HSE06 hybrid DFT run on monoclinic hafnium oxide in P2_1/c, W_Hf-V_O complex, O sublattice position coordinated by 3 Hf atoms, mean separation 2.08 Å, total spin magnetization 1 μB (charge state +3), 2 μB (charge state +2) (remark: the spin is unsure; the pair isn't bound at some charges) finished: (3+/2+) level relative to the valence band maximum = 2.90 eV, (3+/2+) level's depth below the conduction band minimum = 2.82 eV